According to r2SCAN, AuGe(PO4)2 [C2/m] has a Neel temperature of 18 K, a mean field temperature of 42 K and a Curie Weiss temperature of -43 K. At the r2SCAN level, YHf2Co2 [I4/mmm] shows a wavelength (dip in reflectance) of 650 nm and a reflectance (dip in reflectance) of 49 %. At the HSE06 level, Lu2Te4O11 [C2/c] shows a calculated least direct gap of 4.69 eV, a calculated band gap with spin-orbit coupling of 4.58 eV and a calculated least direct gap with spin-orbit coupling of 4.65 eV. According to r2SCAN, Co3Si [Pm-3m] has a volume of 10.9 Å³ per atom. At the r²SCAN+U level, ordered Na1.5Li1.5VF6 [R-3c] shows an energy of formation of -3.18 eV per atom. At the r²SCAN shifted to the HSE06 gap level, BaP4O11 [P21/c] shows a refractive index at long wavelengths of 1.48, an electronic permittivity of 2.20, a refractive index at 589 nm of 1.49, a birefringence at long wavelengths of 0.036, a birefringence at 589 nm of 0.037 and a Abbe number of 77. At the r²SCAN+rVV10 level, Cs2HgO2 [I4/mmm] shows an elastic constant (C11) of 33.2 GPa, an elastic constant (C12) of 21.5 GPa, an elastic constant (C13) of 24.4 GPa, an elastic constant (C33) of 60.8 GPa, an elastic constant (C44) of 8.1 GPa and an elastic constant (C66) of 19.5 GPa. According to r²SCAN+rVV10, Li3AgAt4 [I-42m] has an electrons per atom (filled shells, Ag 4d) of 9.9, a band centre from the valence band top (filled shells, Ag 4d) of -2.57 eV, an electrons per atom (filled shells, At 6p) of 5.6 and a band centre from the valence band top (filled shells, At 6p) of -1.47 eV. According to r²SCAN+rVV10, C10H14ClNO3 [P2_1] has a bulk modulus of 13 GPa. At the r²SCAN+U level, CsRb2MnO4 [I-42m] shows an energy of formation of -1.74 eV per atom. At the r²SCAN+SOC level, HfSi2O6 [C2/c] shows a r2SCAN gap with the coupling of 6.19 eV. At the r2SCAN level, LaMg5Rh6 [Cmmm] shows a resistivity times mean free path along worst axis of 14.7 ×10⁻¹⁶ Ω m². According to r2SCAN, Ba4LaSn3O12 [Im-3m] has a calculated band gap of 0.00 eV. At the r2SCAN level, LaBiV2O8 [I-4m2] shows an elastic constant (C11) of 194 GPa, an elastic constant (C12) of 44.9 GPa, an elastic constant (C13) of 84.2 GPa, an elastic constant (C33) of 288 GPa, an elastic constant (C44) of 33.9 GPa and an elastic constant (C66) of 7.7 GPa. At the r2SCAN level, Ba5In2Ge [I4/mcm] shows a plasma frequency of 1.69 eV, a rms Fermi velocity of 3.17 ×10⁵ m/s, a resistivity times mean free path of 59.1 ×10⁻¹⁶ Ω m², a lowest plasma frequency of 1.09 eV, a highest plasma frequency of 1.91 eV and a resistivity times mean free path along best axis of 46.4 ×10⁻¹⁶ Ω m². At the r2SCAN level, Ba2ZnGe2 [C2/m] shows an absorption of a small sphere in water (400 to 700 nm) of 11 μm²/μm³ and an absorption of a small sphere in water (700 to 1350 nm) of 3.0 μm²/μm³. According to r2SCAN, ZrVSn [P4/nmm] has a field gradient Vzz (Zr) of -2.24 ×10²¹ V/m², a field gradient's asymmetry (Zr) of 0.00, a quadrupole coupling size (Zr) of 9.53 MHz, a highest NQR line (Zr) of 2.86 MHz, a field gradient Vzz (V) of -0.95 ×10²¹ V/m² and a field gradient's asymmetry (V) of 0.00. At the r²SCAN+U shifted to the HSE06 gap level, CuCoP2O7 [P1] shows a refractive index at 589 nm (at 45° from a) of 1.70, a refractive index at 589 nm (at 49° from a) of 1.84 and a refractive index at 589 nm (at 36° from b) of 1.87. At the r2SCAN level, Sc2HfN3 [P-3m1] shows a wavelength (dip in reflectance) of 550 nm and a reflectance (dip in reflectance) of 1 %. At the r2SCAN level, Ca8Pd3Pt2 [Cmmm] shows an interband ε2 (0.5 eV) of 29, an interband ε2 (0.75 eV) of 34, an interband ε2 (1 eV) of 35, an interband ε2 (1.25 eV) of 35, an interband ε2 (1.5 eV) of 27 and an interband ε2 (2 eV) of 12. According to r2SCAN, thortveitite (scandium disilicate) has a bulk over shear modulus of 2.21, a longitudinal sound speed of 9.05 km/s, a transverse sound speed of 4.81 km/s, a mean sound speed of 5.37 km/s, a Debye temperature of 709 K and a minimum lattice thermal conductivity of 2.0 W/(m K). At the r²SCAN+rVV10 shifted to the HSE06 gap level, In3SbS6 [P2_1/m] shows a refractive index at 589 nm (at 33° from c) of 3.17, a refractive index at 589 nm (at 57° from a) of 3.31 and a refractive index at 589 nm (along b) of 3.48. At the r2SCAN level, CaY3Ir [P21/m] shows a states at the Fermi level per eV per atom of its element (Ca 3d) of 0.67, a states at the Fermi level per eV per atom of its element (Y 4d) of 0.89 and a states at the Fermi level per eV per atom of its element (Ir 5d) of 0.18. According to r²SCAN+U+rVV10, TlBaMnBr5 [C2/c] has an electrons per atom (filled shells, Tl 6s) of 2.0, a band centre from the valence band top (filled shells, Tl 6s) of -3.23 eV, an electrons per atom (filled shells, Tl 6p) of 0.7, an electrons per atom (filled shells, Ba 5p) of 6.0, a band centre from the valence band top (filled shells, Ba 5p) of -11.29 eV and an electrons per atom (filled shells, Mn 3d) of 5.2.